With DFT-PBE, we obtain for MgCdSSe in R3m a total (electronic + ionic) dielectric constant of 8.6.

With PBE+D3, we obtain for the (11-20) face of CuBi in P6<sub>3</sub>/mmc (film 8.7 angstroms in thickness) an average DOS within approximately ±0.2 eV of the Fermi level of 0.365 states/eV per atom.

Calculations on the (11-20) face of delafossite AgRhO<sub>2</sub> in R-3m (film 4.7 angstroms in thickness) with DFT-PBE yield a γ<sub>surf</sub> of 1.28 J/m2.

Calculations on Mg<sub>3</sub>HgZn<sub>2</sub>O<sub>6</sub> in P1 with HSE06@PBE yield a theoretical E<sub>g</sub> of 2.20 eV.

Calculations on the (110) face of chalcopyrite copper gallium telluride (film 8.6 angstroms in thickness) with DFT-PBE yield an average nearest-neighbor distance ⟨d<sub>NN</sub>⟩ of 2.572 Å, a separation of the film's two opposite outermost atomic planes of 7.070 Å and a shortest interatomic distance d<sub>min</sub> of 2.511 Å.

Calculations on the (11-20) face of MnVN<sub>2</sub> in R-3m (film 5.8 angstroms in thickness) with DFT-PBE yield an average nearest-neighbor distance ⟨d<sub>NN</sub>⟩ of 1.914 Å, a separation of the film's two opposite outermost atomic planes of 4.411 Å and a shortest interatomic distance d<sub>min</sub> of 1.870 Å.

Calculations on zinc-blende AlAs in F-43m with HSEsol yield a theoretical widest DOS gap near the Fermi level E<sub>F</sub> of 2.084 eV and a theoretical highest occupied to lowest unoccupied eigenvalue gap of 2.084 eV. When it is measured, the band gap is 2.16 eV (approximate).

Calculations on the (010) face of HfZrSi<sub>2</sub> in P2<sub>1</sub>/c (film 13.8 angstroms in thickness) with DFT-PBE yield an E<sub>vac</sub> − E<sub>F</sub> of 2.72 eV.